DFT results

formula; space group; case; theory; remark; result
monoclinic HfO2; P21/c; Si on Hf's site next to Sn on Hf's site, charge -2, C1 symmetry; RPBE at r2SCAN's lattice; the structure may be metastable in r2SCAN; average Si–O bond length over 3 bonds to the defect Si 1.664 angstrom
amorphous indium gallium zinc oxide with an atomic ratio of In:Ga:Zn = 1:2:1; -; "H atom (no metal; nearest O at 2.10 and 2.52 Å) with the most spin in its sphere at interstitial H (charge 0; as unbonded H; nearest metals Zn at 2.3 Å, Ga at 2.5 Å, Zn at 2.7 Å, Ga at 2.7 Å and In at 2.7 Å)"; HSE06 on r2SCAN geometries; "a learned potential made the glass; this form is never the stable one in HSE06"; "¹H isotropic hyperfine coupling constant 1263 MHz; smallest-magnitude eigenvalue of the ¹H hyperfine matrix 1258 MHz; intermediate-magnitude principal value of the ¹H hyperfine tensor 1265 MHz; ¹H HFCC (largest-magnitude principal component) 1267 MHz"
ZrO2:Ti (Pca2₁, Ti on 18.8% of cation sites); -; stress-free, Zr26Ti6O64 SQS supercell, one configuration; r2SCAN; "not checked against measurements; uncertain, as one strain is very soft"; "VRH bulk modulus 130 GPa; GH 79 GPa"
CoSi; P2_13; random substitution of cobalt by silicon, Co-site fraction 24%, overall site fraction 12.0/100, no phonons, direction-averaged; PBEsol + Kubo-Greenwood; "not checked against measurements; the lattice partly rebuilt itself on relaxing; a cell changed shape, which a film might not allow; not fully relaxed"; "electrical resistivity in the T → 0 limit 252 micro-ohm cm; concentration-normalised residual resistivity of the defects 21 μΩ cm per % of sites"
SiMe4 adsorbed on α-quartz SiO2(0001) with 9.7 geminal silanols per nm²; -; associative (non-dissociative) adsorption at 0.70 nm⁻²; r2SCAN+rVV10; -; "substrate deformation energy E_def,sub 0.01 eV; E(adsorbate in adsorbed geometry) − E(relaxed free adsorbate) 0.01 eV; adsorbate-slab interaction energy, excluding deformation energies -0.37 eV; change in nonlocal dispersion energy on adsorption -0.26 eV"
NF3 adsorbed on OH-terminated amorphous InGaZnO4 (6.9 OH nm⁻²); -; associative (non-dissociative) adsorption at 0.86 nm⁻²; r2SCAN+rVV10; "one small patch, and a learned potential made the glass; the surface is metastable, as it has a lower form; at best metastable, as a reacted form is lower in r2SCAN+rVV10"; "Bader net charge on the adsorbed molecule or its fragments -0.02 e; vacuum-level change caused by the adsorbate -0.04 eV"
half-slipped configuration for 1/6[11-2] slip on (111) in a random fcc Al0.833Zn0.167 alloy; -; before any segregation; RPBE on r2SCAN geometries; not checked against measurements; GSF energy 139 mJ/m²
short-circuited W(110)/Pca2_1-Hf0.5Zr0.5O2(001)/W(110) heterostructure; -; 6 cation planes thick, ordered alloy, bcc W strained to fit the film, abrupt single-domain model, polarization counted from cubic fluorite, at the interface that the polarization points away from; r2SCAN+rVV10; not checked against measurements; "interplanar distance from the film's interfacial cation layer to the nearest electrode plane 2.81 angstrom; vertical buckling in the electrode's terminating layer at the interface 0.22 angstrom; Bader charge summed over the near half of the electrode, per interface area 3.30 e/nm²; average Bader charge per O atom in the film's outermost O layer -1.25 e; max. height of film O above the film's terminating cation layer 1.49 angstrom"